Simulation summary

When NbCo6Al5 [Cmmm, No. 65] is calculated with DFT (r2SCAN), the shear modulus is 114 GPa, the Young's modulus is 282 GPa, the Poisson ratio is 0.24, the density is 6.69 g/cm³, the hydrostatic bulk modulus is 178 GPa and the universal anisotropy index is 0.25.
We ran DFT (r2SCAN) on LaCu3Pd4O12 [Im-3, No. 204] and found that its shear modulus is 60.6 GPa, its Young's modulus is 166 GPa, its Poisson ratio is 0.37, its density is 7.35 g/cm³, its hydrostatic bulk modulus is 208 GPa and its universal anisotropy index is 0.02.